| Compound | Space group | System | Functional | Near-Fermi-level density of states (DOS, window half-width ≈ 0.4 eV) [states/eV per atom] |
|---|---|---|---|---|
| BaPtGaSn2 | I4mm, tetragonal | point defect Sb_Sn, 25% Sb doping | rSCAN | 0.331 |
| HfNbTe4 | P-3m1 | - | HSE06+D3(BJ) | 0.376 |
| ScCu9Al2 | C2/m | - | DFT (PBEsol) | 0.467 |
| Zr2N | I41/amd | - | hybrid DFT (HSE06) | 0.320 |